First-principles data

[DFT (LDA)] stannite Cu2ZnGeTe4, Hg_{Cu}, 1 of 8 replaced (remark: doubtful: it includes the strain energy of another functional's geometry): substitution energy = 0.38 eV
[DFT-HSE06] Mn3Co5Ni2 (space group P4/mmm), (110) surface, 3.4 Å film (remark: not the ground state): calculated band gap = 0.00 eV
[HISS] HfV3Al2C2 (space group P3m1, #156), Mo_{V} (site 3 of 3), 1 of 12 replaced: density of states within about 0.4 eV of the Fermi level = 0.340 states/eV per atom
[r2SCAN+D3(BJ)] ZrGeSSe3 (space group Cmc2_1, #36): volume = 23.9 Å³ per atom
[HSE06@PBE] (100) Ga5NP4 surface (space group Imm2, #44), film thickness 5.6 Å: ionization energy = 5.91 eV
[DFT-r2SCAN] Ti2VMo2 (space group R-3m, #166), Nb_{Ti}, 1 of 14 replaced: lattice constant a = 4.423 Å, lattice constant c = 13.66 Å, mean distance from the doped site to its 14 nearest neighbours = 2.910 Å, change in volume per atom = 0.209 %
[mBEEF] ScZrRuCo (space group P4mm, #99) (remark: doubtful): magnetic moment = 0.11 μB per atom
[HISS+SOC] SrNi2In2, (001) film, about 10 Å thick (on the ordered crystal's own axes), with Sn for the outermost In: work function = 4.58 eV
[PBEsol+DMFT] (001) wolframite-type FeMoO4 surface (space group P2/c, #13), film thickness 4.9 Å: calculated band gap = 1.53 eV
[BEEF-vdW] (001) Pt6Cu5As surface (space group Immm, #71), film thickness 5.9 Å (remark: doubtful): density of states within about 0.2 eV of the Fermi level = 0.492 states/eV per atom
[DFT (LDA)] ordered MoS0.5SeTe0.5, sheet (remark: doubtful): electron affinity = 3.87 eV
[rev-vdW-DF2] PdP2S6 (space group C2): hole mass (harmonic mean over directions) = 0.940 m_e
[r2SCAN0] Sr5Ta3SbO15 (space group P3m1, #156) (remark: doubtful: it includes the strain energy of another functional's geometry): energy of mixing from Sr5Ta4O15 and Sr5Sb4O15 in the P-3m1 structure = 0.080 meV/atom
[PET-MAD-S 1.6 (machine-learned potential)] ordered LaGa0.5Al2.5 (space group Amm2, #38): bulk modulus = 57 GPa
[PET-OMAD-S (machine-learned potential)] Ti4RuAlN2 (space group P-6m2, #187) (remark: without LO-TO splitting): highest zone-center phonon = 602 cm⁻¹
[r2SCAN+rVV10] Hf3Se2, neutral Hf vacancy (10-fold site) in a sheet, 20-atom cell: work function = 4.31 eV
[MACE-MPA-0 (machine-learned potential)] TiAlCoCu2 (space group Cmcm, #63): volume = 12.8 Å³ per atom
[SG4] La5CoSn (space group P4/mmm): density of states within about 0.4 eV of the Fermi level = 1.176 states/eV per atom
[DFT (LDA)] (11-20) ordered Mg0.25Cd0.75S0.25Te0.75 surface (space group R3m, #160), film thickness 11.2 Å (remark: doubtful: it includes the strain energy of another functional's geometry): surface energy = 0.39 J/m²
[DFT-HSE06] (10-10) Y3RhIn2Al3 surface (space group P-62m, #189), film thickness 12.3 Å (remark: doubtful: it includes the strain energy of another functional's geometry): surface energy = 1.26 J/m²
[DFT-r2SCAN] (11-20) ScTe surface (space group P6_3/mmc, #194), film thickness 4.1 Å: calculated band gap = 0.00 eV
[DFT-r2SCAN] ordered Ba0.25Sr0.75Se0.75Te0.25 (space group Pmmm, #47): mean distance from Sr to its 6 nearest neighbours = 3.233 Å
[SCAN+rVV10] Ti6VSb2 (space group P-62m, #189), Pb_{Sb}, 1 of 6 replaced: density of states within about 0.4 eV of the Fermi level = 0.964 states/eV per atom
[DFT-HSE06] AlB6N7 (space group C2, #5), Si_{B} (site 3 of 3), 1 of 24 replaced: calculated widest gap near the Fermi level = 4.830 eV, calculated gap between filled and empty levels = 0.000 eV